HSE12s predicts that the HgC$_4$N$_2$H$_4$Br$_2$(100) surface (C2/m) (6.0 Å slab) has an ionisation energy of 6.5 eV.

GGA-PBEsol predicts that the (110) surface of antifluorite Li2S (Fm-3m) (16.0 Å film) has an ionisation energy of 5.4 eV.